{"formula": "cubic BaTiO3", "sg": "Pm-3m", "experimental value": "band gap = 3.41 eV (thermal gap from high-temperature equilibrium conductivity (above 600 C), conductivity minimum vs PO2)", "xc": "rSCAN", "calculated direct band gap [eV]": 2.428}
{"formula": "rock-salt ScN", "sg": "Fm-3m", "experimental value": "smallest direct gap = 2.1 eV (rock-salt)", "xc": "MS2", "calculated direct band gap [eV]": 1.256}